* tetragonal Sr₂CuMnO₃S in No. 129, (001)-oriented surface, O-terminated, with Sr beneath: r²SCAN out-of-plane displacement of outer oxygen atoms (positive away from the slab centre) -0.03 Å
* rhombohedral Ba₆Ga₅O in No. 167, (10-14)-oriented surface, Ba-terminated, with Ba and 2 Ga beneath: r²SCAN out-of-plane displacement of outer barium atoms (positive away from the slab centre) -0.07 Å